Calculated properties

According to MACE-MPA-0 (machine-learned potential), Cd7SSe4Te2 (R-3m) has a shear modulus (Hill average) of 21.26 GPa, a Young's modulus (Hill average) of 56.04 GPa, an elastic constant C11 of 77.13 GPa, an elastic constant C12 of 38.73 GPa, an elastic constant C13 of 37.12 GPa and an elastic constant C33 of 81.00 GPa.

According to PET-OMAD-S (machine-learned potential), rhombohedral AlGa₃BSb₅ (R3m) has a shear modulus (Hill average) of 28.84 GPa, a Young's modulus (Hill average) of 73.67 GPa, an elastic constant C11 of 95.03 GPa, an elastic constant C12 of 34.92 GPa, an elastic constant C13 of 30.77 GPa and an elastic constant C33 of 114.5 GPa.